{"compound": "chalcopyrite copper gallium selenide", "method": "a fit to the RPA's screening (on r2SCAN's bands)", "inverse range of the screening [Å⁻¹]": 1.22}
{"compound": "InTlCl2", "space_group": "Pmmn", "method": "a fit to the RPA's screening (on r2SCAN's bands)", "inverse range of the screening [Å⁻¹]": 1.17}
{"compound": "ZnCN2 (zinc cyanamide)", "space_group": "I-4m2", "method": "a fit to the RPA's screening (on r2SCAN's bands)", "inverse range of the screening [Å⁻¹]": 1.33}
{"compound": "Cs2N3Cl", "space_group": "I4/mmm", "method": "a fit to the RPA's screening (on r2SCAN's bands)", "inverse range of the screening [Å⁻¹]": 1.25}
{"compound": "α-BiBO", "method": "a fit to the RPA's screening (on r2SCAN's bands)", "inverse range of the screening [Å⁻¹]": 1.36}
{"compound": "MoO3·H2O", "space_group": "P21", "method": "a fit to the RPA's screening (on r2SCAN's bands)", "inverse range of the screening [Å⁻¹]": 1.33}
{"compound": "LuOI (lutetium oxyiodide)", "space_group": "P4/nmm", "method": "a fit to the RPA's screening (on r2SCAN's bands)", "inverse range of the screening [Å⁻¹]": 1.32}
{"compound": "NaLiS", "space_group": "P4/nmm", "method": "a fit to the RPA's screening (on r2SCAN's bands)", "inverse range of the screening [Å⁻¹]": 1.18}
{"compound": "beta-lithium gallium oxide", "method": "a fit to the RPA's screening (on r2SCAN's bands)", "inverse range of the screening [Å⁻¹]": 1.37}
{"compound": "BeK2GeSe4", "space_group": "I-42m", "method": "a fit to the RPA's screening (on r2SCAN's bands)", "inverse range of the screening [Å⁻¹]": 1.22}
{"compound": "zinc-blende beryllium polonide", "method": "a fit to the RPA's screening (on r2SCAN's bands)", "inverse range of the screening [Å⁻¹]": 1.17}
{"compound": "RbCO2Cl", "space_group": "C2/m", "method": "a fit to the RPA's screening (on r2SCAN's bands)", "inverse range of the screening [Å⁻¹]": 1.24}